Computed values

r2SCAN, of the electrons alone, at long wavelengths predicts that Ga2RaTe4 in #97 has a birefringence of 0.386 and a refractive index of 2.691.

r2SCAN, of the electrons alone, at long wavelengths predicts that Tl2TeS3 in #62 has a birefringence of 0.164 and a refractive index of 2.669.

r2SCAN, of the electrons alone, at long wavelengths predicts that TlAsS2 in #166 has a birefringence of 0.038 and a refractive index of 4.350.

r2SCAN, of the electrons alone, at long wavelengths predicts that Sc2Cs3Cl9 in #167 has a birefringence of 0.002 and a refractive index of 1.716.

r2SCAN, of the electrons alone, at long wavelengths predicts that Au3TaTe4 in P-43m has a birefringence of 0.000 and a refractive index of 3.109.

HSE06, of the electrons alone, at long wavelengths gives BiTlCs2F6 in #225 a birefringence of 0.000 and a refractive index of 1.600.

r2SCAN, of the electrons alone, at long wavelengths predicts that SrS4O13 in P1 has a birefringence of 0.093 and a refractive index of 1.535.

r2SCAN, of the electrons alone, at long wavelengths gives SrGe2Se3 in #164 a birefringence of 0.689 and a refractive index of 3.670.